DFT results

| formula | space group | system | method | remark | result |
|---|---|---|---|---|---|
| β-silicon nitride | - | complex formed by Ge on the Si site and a N vacancy defect, charge 0, spin 1/2, on the N site with 3 Si at a mean 1.73 Å, about Cs symmetry, nucleus: N with 3 Si at 1.74 to 1.75 Å, 1.74 Å from the atom with the most spin | r²SCAN on HSE06 geometries | in a test radical the isotropic part was over 25% off the all-electron value | isotropic part of the nitrogen-14 hyperfine tensor 13.7 MHz; dipolar hyperfine coupling T of ¹⁴N (A∥ = A_iso + 2T) 1.15 MHz |
| hexagonal gallium(III) nitride | - | complex formed by O on the N site and a Ga vacancy defect, charge 0, spin 1, about Cs symmetry, nucleus: N with 3 Ga at 1.87 to 1.88 Å, 3.44 Å from the atom with the most spin | r²SCAN on HSE06 geometries | the ground state is unsure; in a test radical the isotropic part was over 25% off the all-electron value | isotropic part of the nitrogen-14 hyperfine tensor 13.1 MHz; dipolar hyperfine coupling T of ¹⁴N (A∥ = A_iso + 2T) 4.69 MHz |
| sinoite (disilicon dinitride oxide) | - | Ge on the Si site, charge -1, spin 1/2, about C1 symmetry, nucleus: N with 2 Si at 1.70 Å and 1 Ge at 1.93 Å, 1.93 Å from the atom with the most spin | r²SCAN on HSE06 geometries | this charge is never the stable one; in a test radical the isotropic part was over 25% off the all-electron value | isotropic part of the nitrogen-14 hyperfine tensor 12.2 MHz; dipolar hyperfine coupling T of ¹⁴N (A∥ = A_iso + 2T) 0.95 MHz |
| baddeleyite-type hafnia | - | complex formed by C on the O site and N on the O site, charge 0, spin 1/2, on the O site with 4 Hf at a mean 2.20 Å and the O site with 3 Hf at a mean 2.08 Å, about C1 symmetry, nucleus: N with 1 C at 1.46 Å and 4 Hf at 2.09 to 2.55 Å, part of the defect, 1.46 Å from the atom with the most spin | DD-PBE0 on HSE06 geometries | this charge is never the stable one | isotropic part of the nitrogen-14 hyperfine tensor 2.81 MHz; dipolar hyperfine coupling T of ¹⁴N (A∥ = A_iso + 2T) 7.71 MHz; quadrupolar coupling constant C_Q for nitrogen-14 2.67 MHz; spin-up minus spin-down electron count in the atom's Voronoi cell 0.156 electrons |
| wurtzite aluminum nitride | P6_3mc | complex formed by C on the N site and an Al vacancy defect, charge -1, spin 1/2, about Cs symmetry, nucleus: N with 3 Al at 1.80 to 1.83 Å, 3.44 Å from the atom with the most spin, mean of 2 alike | r²SCAN on HSE06 geometries | this charge is never the stable one; in a test radical the isotropic part was over 25% off the all-electron value | isotropic part of the nitrogen-14 hyperfine tensor 6.10 MHz; dipolar hyperfine coupling T of ¹⁴N (A∥ = A_iso + 2T) 3.64 MHz |
| α-quartz silicon dioxide | - | complex formed by Al on the Si site and N on the O site, charge 0, spin 1, about C1 symmetry, nucleus: N with 1 Si at 1.77 Å and 1 Al at 1.93 Å, part of the defect and with the most spin | r²SCAN on HSE06 geometries | in a test radical the isotropic part was over 25% off the all-electron value | isotropic part of the nitrogen-14 hyperfine tensor 47.5 MHz; dipolar hyperfine coupling T of ¹⁴N (A∥ = A_iso + 2T) -21.7 MHz |
| beta-Ga2O3 | C2/m | N on O's site next to a vacancy of O, charge +2, spin 1/2, on the O site with 4 Ga at a mean 2.01 Å and the O site with 3 Ga at a mean 1.87 Å, about C1 symmetry, nucleus: N with 3 Ga at 1.89 to 1.93 Å, part of the defect and with the most spin | r²SCAN on HSE06 geometries | in a test radical the isotropic part was over 25% off the all-electron value | isotropic part of the nitrogen-14 hyperfine tensor 64.9 MHz; dipolar hyperfine coupling T of ¹⁴N (A∥ = A_iso + 2T) 41.0 MHz |
| c-indium(III) oxide | - | complex formed by Ge on the In site and N on the O site, charge +1, spin 1/2, on the In site with 6 O at a mean 2.18 Å, about C1 symmetry, nucleus: N with 1 Ge at 1.96 Å and 3 In at 2.21 to 2.50 Å, part of the defect and with the most spin | HSE06 hybrid DFT | this charge is never the stable one | isotropic part of the nitrogen-14 hyperfine tensor 25.8 MHz; dipolar hyperfine coupling T of ¹⁴N (A∥ = A_iso + 2T) 37.1 MHz; quadrupolar coupling constant C_Q for nitrogen-14 4.80 MHz; asymmetry of the EFG tensor 0.49; spin-up minus spin-down electron count in the atom's Voronoi cell 0.833 electrons; site-projected net spin of s character (PAW sphere) 0.020 electrons |